First-principles data

When diffusion of the interstitial F in bulk CsCl-type IrAl is calculated with DFT (r2SCAN) (remark: not checked against measurements), the energy barrier for migration is 0.49 eV.

When a rutile TiO2 supercell (16 formula units) with 1 Sc and 1 P substituting for Ti atoms (most stable configuration found, relaxed to zero stress, Fmm2 symmetry) is calculated with DD-PBE0 on r²SCAN+rVV10 geometries (remark: not checked against measurements), the calculated E_g is 3.0 eV.

When a nearest-neighbor Al(Hf)–Cu(i) pair in m-HfO2 (charge -1, spin 1/2, about C1 symmetry, nucleus: O with 4 Hf at 2.08 to 2.29 Å, 2.47 Å from the atom with the most spin) is calculated with hybrid DFT (HSE06) (remark: this charge is never the stable one), the local p-channel spin population (PAW-sphere projection) is 0.038 electrons.

When a surface Ti atom (bonded to 5 O, and to S of the adsorbate; 1.0 Å below the adsorbate-free surface's top heavy atom) beside the adsorbed product of the step H2S → SH* + H* (H2S dissociates at a bond to H) on bare rutile-phase TiO2 (110) substrate (adsorbed at an areal density of 0.87/nm²) is calculated with r²SCAN ΔSCF on r²SCAN+rVV10 geometries (remark: its lab check passed, but had no case like this; the product may have lower forms; less sure for a transition metal in a compound), the XPS chemical shift of Ti 2p3/2 from the substrate component is -0.10 eV, the Ti 2p3/2 CLS in the initial-state approximation, relative to the substrate peak is -0.04 eV and the screening component of the substrate-referenced titanium 2p3/2 binding-energy shift is -0.06 eV.

We ran r²SCAN on r²SCAN+rVV10 geometries on a surface O atom (bonded to 2 H and Al; donating an H bond to O; level with the adsorbate-free surface's top heavy atom) beside intact adsorbed SiH2Cl2 on AlN(0001) with 0.75 ML OH and 0.25 ML H2O together capping every top Al atom (adsorbed at an areal density of 1.00/nm²) (remark: the slab has an unscreened polarization field; the surface is metastable, as it has a lower form; at best metastable, as a reacted form is lower; a bond of the surface opens) and found that its O Bader charge (ground state) is -1.42 e and its O Bader charge (core-hole state, incl. hole charge) is -0.89 e.

When the etch step (*O)SiF3 + HF(g) → *OH + SiF4(g) (HF breaking the last Si-O back bond; once the site has reacted with 2 HF) on (10-10) α-quartz SiO2 bearing 7.6 vicinal OH groups per nm² (cell area 1.31 nm²) is calculated with HSE06-D3(BJ)//r²SCAN+rVV10 with a ωB97M-V cluster correction (remark: not checked against measurements), the pre-reaction adsorption energy (negative = favorable) is -0.57 eV, the energy of the separated products relative to the separated reactants is -0.21 eV, the E(adsorbed products) − E(separated reactants) is -0.53 eV and the desorption energy of the gas-phase product is 0.32 eV.

When the elementary step SiH2Cl2(ads) → SiH2Cl(ads) + Cl(ads) on CsCl-structured RuSi(110) terminated by both Ru and Si, at PF3 precoverage of 3.1 nm⁻² (supercell area of 0.97 nm²) is calculated with optB88-vdW//rev-vdW-DF2 (remark: the same calculation in rev-vdW-DF2 missed its lab check on clean surfaces' barriers; the barrier may be too high, as the path starts above the reactants' lowest state), the reverse activation energy relative to the separately adsorbed products is 0.67 eV, the transition-state level on the energy profile, with the gas-phase reactant as zero is -0.41 eV and the difference in gas-referenced transition-state energy between the covered and clean surfaces (covered − clean) is 0.23 eV.

We ran DD-PBE0 on HSE06 geometries on Cr on In's site in bixbyite In2O3 in Ia-3 (charge +2, spin 1/2, on the In site with 6 O at a mean 2.19 Å, about C2 symmetry, nucleus: In with 6 O at 2.10 to 2.47 Å, 3.46 Å from the atom with the most spin, mean of 2 alike) (remark: the isotropic part lacks core polarization) and found that its Fermi contact hyperfine parameter a of ¹¹⁵In is 36.4 MHz and its ¹¹⁵In anisotropic HF coupling A_aniso (A∥ = A_iso + 2A_aniso) is 1.07 MHz.

We ran r²SCAN+rVV10 on the reaction Si-N + HCl → Si-Cl + H-N of one molecule with one Si-N bond in amorphous Hf2Si2O5N2 (at one 1.72 Å bond picked as typical, with the attacked Si bonded to 2 O and 2 N, and the leaving N to 3 Si at angles of 109° and 128° to the bond) (remark: a learned potential made the glass; other bonds change too; the attacked bond doesn't fully break) and found that its ZPE of the transition state minus that of the free gas and the empty glass is 0.01 eV and its zero-point energy correction to the reaction energy (relative to the free gas and the empty glass) is 0.16 eV.

When Mg(Si) in Ni3Si in No. 221 is calculated with RPBE on r²SCAN geometries (remark: not checked against measurements), the solution energy of Mg relative to bulk Mg and bulk Si is 1.48 eV.

We ran BEEF-vdW on rev-vdW-DF2 geometries on an ordered monolayer of the amine C12H27N (R-NH2 → RNH2*, R = dodecyl) on unmodified platinum (111) (molecules packed at 5 per nm², 1 to a cell) (remark: this kind of calculation missed its lab check; such changes were mostly too negative) and found that its ΔΦ is -3.59 eV.

When an O atom (bonded to 3 Ga; 3.71 Å from the defect) at interstitial H (charge -1; as a hydroxyl; nearest metals Ga at 2.5 Å, Ga at 2.5 Å, Ga at 2.7 Å, Ga at 3.2 Å and Ga at 3.2 Å) in amorphous Ga2O3 is calculated with LAK on r²SCAN geometries (remark: such values missed their lab check; a learned potential made the glass; metals trap two of the electrons), the ¹⁷O quadrupole coupling constant (C_Q) is 5.34 MHz.

When an O atom (of a hydroxyl; neighbours Zn at 2.04 Å (which has 4 O), Zn at 2.06 Å (4 O), In at 2.47 Å (6 O); H at 0.989 Å; 0.99 Å from the defect) at interstitial H (charge +1; as a hydroxyl; nearest metals Zn at 2.4 Å, Zn at 2.4 Å, Zn at 2.5 Å, In at 2.7 Å and Zn at 2.7 Å) in amorphous In-Zn oxide (In:Zn = 1:5) (1 eV broadening, energy scale calibrated to ZnO's measured peak) is calculated with r²SCAN with a full core hole (remark: not checked against measurements; a learned potential made the glass), the O K-edge absorption intensity at the top of peak 1 of 3 (as a cross section) is 0.96 Mb, the cross section at the 2nd of 3 maxima in the O K-edge NEXAFS is 1.38 Mb and the O K-edge NEXAFS cross section at the 3rd of 3 maxima is 0.40 Mb.

We ran DFT (r2SCAN) on F-43m AlSb with [Se_Sb] = 1.1×10²¹ cm⁻³ (6.25% of Sb sites) (regular array of uncharged dopant atoms, r2SCAN+rVV10-optimized cell of the undoped host, spin-orbit effects omitted) (remark: not checked against measurements; the sampled k-points may miss some valleys) and found that its E_F − E_CBM is 0.239 eV.

When Al on Zr's site next to W on Hf's site in HfZrO4 in Pc (polar orthorhombic phase, Hf and Zr in alternate (001) planes, charge +1, atom: O with 1 W at 1.88 Å, 1 Zr at 2.11 Å and 1 Hf at 2.24 Å, 1.9 Å from the defect) is calculated with HSE06 ΔSCF on r²SCAN geometries (remark: such values missed their lab check), the oxygen 1s core-electron binding energy minus its value at the same site in the defect-free lattice is 0.44 eV and the O 1s core-level binding energy shift relative to the average over O sites in the perfect crystal is 0.67 eV.

When AlH3(N(CH3)3) adsorbed on Ru(0001) precovered with 3.1 Me-amd per nm² (1.59 nm² cell, Me-amd: N,N'-dimethylacetamidinate) is calculated with RPBE//rev-vdW-DF2 (remark: the same calculation in rev-vdW-DF2 missed its lab check on clean surfaces; it may split as it lands; the clean surface's cell may differ in width), the adsorption energy relative to that on the clean surface (positive = destabilized) is 3.36 eV.

When a nearest-neighbor Al(Si)–Ti(Hf) pair in HfSiO4 in No. 141 (charge +1, spin 1, about C1 symmetry, nucleus: Ti with 8 O at 1.94 to 2.35 Å, part of the defect, 4.49 Å from the atom with the most spin) is calculated with hybrid DFT (HSE06) (remark: not checked against measurements; the sign means little, as η is near 1), the ⁴⁷Ti quadrupolar coupling constant is -37.3 MHz and the quadrupolar asymmetry parameter η_Q is 0.95.

When a nearest-neighbor In(Si)–Co(i) pair in diamond cubic Si (charge 0, spin 1, about C3v symmetry, nucleus: Si with 4 Si at 2.36 to 2.39 Å and 1 Co at 2.73 Å, 2.73 Å from the atom with the most spin, mean of 3 alike) is calculated with hybrid DFT (HSE06), the site spin magnetisation (Voronoi-cell integration) is -0.011 electrons, the atomic s spin population ρ_s (PAW sphere) is 0.001 electrons, the local p-channel spin population (PAW-sphere projection) is -0.006 electrons and the integrated d spin density inside the atomic PAW sphere is 0.002 electrons.

We ran optB88-vdW//rev-vdW-DF2 on SiH4* → SiH3* + H* on Si-terminated C54-TiSi2(111) with 15.4 F/nm² preadsorbed (supercell area of 1.36 nm²) (remark: the same calculation in rev-vdW-DF2 missed its lab check on clean surfaces' barriers; the layer has a lower arrangement that the search missed; the surface itself rearranges; counts from the reactant's rearranged layer; may include a further rebuilding of the surface; the barrier may be too low, as DFT didn't follow the whole path) and found that its transition-state level on the energy profile, with the gas-phase reactant as zero is 1.09 eV.

We ran DFT (r2SCAN) on a nearest-neighbor B(Si)–C(Si) pair in β-Si3N4 (total magnetic moment 2 μB for q = +1 and 1 μB for q = 0, metastable configuration at q = +1) (remark: one charge would lose its carrier to a band; this method missed its lab check) and found that its donor level (0/+1) above E_v is -0.12 eV and its donor level (0/+1) below E_c is 5.11 eV.

We ran RPBE on r²SCAN geometries on vacancy-mediated migration of yttrium in Ti3SiC2 in No. 194 (substitutional on the Si site, paired with V_Si) (remark: not checked against measurements) and found that its vacancy–solute binding energy, positive for attraction is -0.08 eV.

We ran optB88-vdW on rescaled r²SCAN+rVV10 geometries on cleavage along the (0001) plane of SnS2 in No. 164 (1T, fracture plane between atomic planes 3.03 Å apart, S termination on both cleaved faces) (remark: not checked against measurements) and found that its relaxed work of separation W_sep in the 1×1 surface cell (both surfaces combined) is 0.335 J/m2, its unrelaxed work of separation (both surfaces combined) is 0.335 J/m2 and its maximum cohesive stress σ_max for rigid separation, estimated at the r2SCAN+rVV10 peak position is 1.45 GPa.

When a Zr atom (bonded to 6 O at 1.92 to 2.25 Å; 2.2 Å from the defect's centre; 4.7 Å into the amorphous Hf0.5Zr0.5O2 from the other interface) at an O vacancy (charge +2; 5.6 Å into the amorphous Hf0.5Zr0.5O2 from the interface) in a stack of Hf0.5Zr0.5O2 on SiO2 (both amorphous) is calculated with HSE06 ΔSCF (remark: atoms' shifts narrowly missed their lab check; one small model of the interface; includes a wider rearrangement of the stack), the ΔBE(Zr 3d) vs. the interior mean of defect-free amorphous Hf0.5Zr0.5O2 is 0.25 eV.

When gaseous Se(NEt2)(OH) (name: (diethylamido)(hydroxo)selenium) is calculated with CCSD(T)//ωB97X-D3(BJ) (remark: not checked against measurements; the ion is at best metastable), the adiabatic ionization potential is 7.65 eV.